DFT results

Task: estimate the ωB97X-D3(BJ) result for the gas-phase reaction Rh(CH3O)2F4 + CH3OH → Rh(CH3O)3F3 + HF.
Answer: new Rh–O bond length in the first product 1.94 Å, Mayer's bond order for the new rhodium-oxygen bond in the first-listed product 0.76, partial atomic charge (Hirshfeld) on Rh in product 1 0.67 e, new H–F bond length in the second product 0.93 Å and Mayer bond order (MBO) of the newly formed H–F bond in the second product 0.97